We ran DFT (LDA) on Er-doped monoclinic ZrO2 (P21/c) with Er on 12.5% of cation sites and charge-compensating vacancies on 3.12% of O sites (fully relaxed Zr28Er4O62 supercell, one special quasi-random structure) (remark: not checked against measurements; 4f levels left out) and found that its computed bandgap (counting any defect levels) is 3.46 eV. When layered hexagonal (held flat) AlN with Sc on 16.7% of the cation sites (clamped to the wurtzite phase's (0001) plane at +1% biaxial strain, one quasi-random Al40Sc8N48 cell) is calculated with r2SCAN+rVV10 (remark: the same calculation in HSE06 missed its lab check), the computed bandgap (counting any defect levels) is 2.37 eV. We ran HSE06 on r2SCAN+rVV10 geometries on 1L-HfS2 on polar 1L-CuInP2S6 (cells: √3×√3 on 1×1, rotation: 30°, strained to fit: polar layer, its dipole: away from HfS2, its contact side: without Cu) (remark: not checked against measurements) and found that its computed bandgap is 2.09 eV. We ran DFT-r2SCAN on monoclinic (P21/c) ZrO2 with La on 12.5% of the cation sites and compensating vacancies on 3.12% of the O sites (clamped to the polar phase's (001) plane at -2% biaxial strain, in its own lowest orientation, one quasi-random Zr28La4O62 cell) (remark: not checked against measurements) and found that its computed bandgap (counting any defect levels) is 4.15 eV. We ran HSE06 on r2SCAN+rVV10 geometries on rs-ZnO with 25 cation% Be (fully relaxed Zn36Be12O48 supercell, one special quasi-random structure) (remark: this method missed its lab check) and found that its computed bandgap (counting any defect levels) is 3.24 eV. When tetragonal (P42/nmc) Hf0.5Zr0.5O2 with La on 3.12% of the cation sites, Y on 3.12% of the cation sites and compensating vacancies on 1.56% of the O sites (stress-free, one quasi-random Hf15Zr15LaYO63 cell) is calculated with DFT-r2SCAN (remark: not checked against measurements; the tetragonal cell is distorted, and is tetragonal only on average), the computed bandgap (counting any defect levels) is 4.47 eV. We ran HSE06 on r2SCAN+rVV10 geometries on boron-doped wurtzite GaN (16.7% of cation sites) ((0001) film, -1% biaxial strain, one Ga40B8N48 SQS) (remark: this method missed its lab check) and found that its computed bandgap (counting any defect levels) is 3.65 eV. We ran HSE06 on r2SCAN+rVV10 geometries on calcium-doped wurtzite ZnO (50% of cation sites) (fully relaxed Zn24Ca24O48 supercell, one special quasi-random structure) (remark: this method missed its lab check) and found that its computed bandgap (counting any defect levels) is 3.56 eV. We ran r2SCAN+rVV10 on the 8-formula-unit perovskite SrTiO3 cell containing 2 In in place of Ti and 1 vacant O site (minimum-energy configuration among those examined, symmetry P1, at zero applied stress) (remark: not checked against measurements) and found that its computed bandgap is 2.45 eV. When tetragonal (P42/nmc) HfO2 with Mg on 3.12% of the cation sites and compensating vacancies on 1.56% of the O sites (clamped to the polar phase's (001) plane at -1% biaxial strain, in its own lowest orientation, one quasi-random Hf31MgO63 cell) is calculated with DFT (LDA) (remark: not checked against measurements; the tetragonal cell is distorted, and is tetragonal only on average), the computed bandgap (counting any defect levels) is 4.24 eV. When rock salt Al0.83Sc0.17N with compensating vacancies on 4.17% of the cation sites and compensating vacancies on 4.17% of the N sites (fully relaxed Al38Sc8N46 supercell, one special quasi-random structure) is calculated with DFT-PBEsol (remark: the same calculation in HSE06 missed its lab check), the computed bandgap (counting any defect levels) is 1.50 eV. When a 5-layer stack of BN in Ab Ca Bc Ca Ab stacking (stacking listed bottom to top, anions in uppercase) is calculated with rev-vdW-DF2 (remark: not checked against measurements), the computed bandgap is 4.19 eV. We ran DFT (LDA) on HfO2, polar orthorhombic phase (Pca21) (on a (001) polar-phase template at -1% epitaxial strain, each phase in its own minimum-energy orientation) (remark: not checked against measurements) and found that its computed bandgap is 4.37 eV. We ran DFT-PBEsol on polar orthorhombic (Pca21) Hf0.5Zr0.5O2 with Y on 6.25% of the cation sites and compensating vacancies on 1.56% of the O sites ((001) film at -1% biaxial strain, one quasi-random Hf15Zr15Y2O63 cell) (remark: not checked against measurements) and found that its computed bandgap (counting any defect levels) is 3.40 eV. We ran HSE06 on r2SCAN+rVV10 geometries on antipolar orthorhombic ZrO2 (space group Pbca) in which lanthanum and yttrium substitute for 6.25% and 6.25% of the cations, respectively, and 3.12% of the oxygen sites are left empty to compensate (fully relaxed Zr28La2Y2O62 supercell, one special quasi-random structure) (remark: not checked against measurements) and found that its computed bandgap (counting any defect levels) is 5.38 eV. When Pca2₁ HfO2 with 6.25% Yb on cation sites, compensated by vacancies on 1.56% of O sites (fully relaxed Hf30Yb2O63 supercell, one special quasi-random structure) is calculated with DFT-HSE06 (remark: not checked against measurements; 4f levels left out), the computed bandgap (counting any defect levels) is 5.02 eV. We ran HSE06 on r2SCAN+rVV10 geometries on Pca2₁ HfO2 with 3.12% Ba on cation sites, compensated by vacancies on 1.56% of O sites ((111) thin film, -3% epitaxial strain, one Hf31BaO63 SQS supercell, lowest unconstrained path found for ferroelectric switching of 32 f.u.) and found that its computed bandgap (at the transition state) is 5.49 eV. When polar orthorhombic (Pca21) Hf0.5Zr0.5O2 with uncompensated vacancies on 1.56% of the O sites ((001) film at -2% biaxial strain, one quasi-random Hf16Zr16O63 cell, uniform polarization reversal with oxygen crossing the cation planes, through Pbcm) is calculated with HSE06 on r2SCAN+rVV10 geometries, the computed bandgap (at the transition state) is 2.81 eV. We ran r2SCAN+rVV10 on Sn-substituted Pca2₁ ZrO2, 18.8% of cation sites (fully relaxed Zr26Sn6O64 supercell, one special quasi-random structure) (remark: not checked against measurements) and found that its computed bandgap (counting any defect levels) is 4.08 eV. We ran DD-PBE0 on r2SCAN+rVV10 geometries on a rutile-type TiO2–SiO2 superlattice with (101) interfaces (P21/c symmetry, alternating blocks of 2 and 1 cation planes, mechanically free) (remark: not checked against measurements) and found that its computed bandgap is 3.52 eV. When non-polar orthorhombic HfO2 (space group Pbcn) co-doped with 12.5 cat.% Sc and 12.5 cat.% Nb (fully relaxed Hf24Sc4Nb4O64 supercell, one special quasi-random structure) is calculated with r2SCAN+rVV10 (remark: not checked against measurements), the computed bandgap (counting any defect levels) is 4.04 eV. Experiment gives NbBr5 (phase not stated) a band gap of 2.0 eV. When orthorhombic NbBr5 (Pnma) is calculated with RPBE//rev-vdW-DF2 (remark: on a k-mesh that can miss the band edges), the computed bandgap is 1.50 eV. We ran HSE06 on r2SCAN+rVV10 geometries on Sn-substituted Pca2₁ HfO2, 25% of cation sites (all stresses relaxed to zero, one SQS model Hf24Sn8O64, homogeneous (not domain-wall) switching with polar and spacer layers swapped) and found that its computed bandgap (at the transition state) is 5.28 eV. When polar orthorhombic (Pca21) Hf0.5Zr0.5O2 with S on 3.12% of the anion sites (σ = 0, Hf16Zr16O62S2 SQS (one configuration), homogeneous P reversal through Pbcm, O anions traversing the metal planes) is calculated with HSE06 on r2SCAN+rVV10 geometries, the computed bandgap (at the transition state) is 3.97 eV.